Task: estimate the r²SCAN+rVV10 result for Fr₂KScBr₆ (space group Fm-3m).
Answer: electron effective mass mn* (density of states) 8.2 m_e, effective conduction band density of states (300 K) 5.8e+20 cm^-3, energy of the next conduction band above the lowest one 0.00 eV, hole eff. mass 2.3 m_e, m*_DOS,h 8.3 m_e and effective density of states at the valence band edge at 300 K 6e+20 cm^-3

Q: What does r²SCAN+rVV10 give for C₆H₁₁Cd₂Cl₅N₂O₃ (space group P-1)?
A: The electron effective mass mn* (density of states) is 7.1 m_e, the effective conduction band density of states (300 K) is 4.8e+20 cm^-3, the energy of the next conduction band above the lowest one is 0.00 eV, the hole eff. mass is 2.1 m_e, the m*_DOS,h is 6.1 m_e and the effective density of states at the valence band edge at 300 K is 3.8e+20 cm^-3.

Q: What does r²SCAN give for MgGe(PO₄)₂ (space group C2/m)?
A: The electron effective mass mn* (density of states) is 0.60 m_e, the effective conduction band density of states (300 K) is 1.2e+19 cm^-3, the energy of the next conduction band above the lowest one is 3.40 eV, the hole eff. mass is 2.2 m_e, the m*_DOS,h is 3.7 m_e and the effective density of states at the valence band edge at 300 K is 1.8e+20 cm^-3.

Task: estimate the r²SCAN result for ZnMnSe₂ (space group P3m1).
Answer: electron effective mass mn* (density of states) 0.21 m_e, effective conduction band density of states (300 K) 2.4e+18 cm^-3, splitting between the lowest CB and the next like-spin CB 0.45 eV, hole eff. mass 2.5 m_e, m*_DOS,h 3.7 m_e and effective density of states at the valence band edge at 300 K 1.8e+20 cm^-3